DFT results

Ni3Ir (Imm2) was studied in DFT (r2SCAN), where its reflectance at a wavelength of 450 nm equals 68 %, its reflectance at a wavelength of 550 nm equals 69 %, its reflectance at a wavelength of 633 nm equals 71 % and its reflectance at a wavelength of 650 nm equals 72 %. Within DFT (r2SCAN), CuAu6Zn5 (Cmmm) is found to have a DOS at the Fermi level of 0.23 per eV per atom.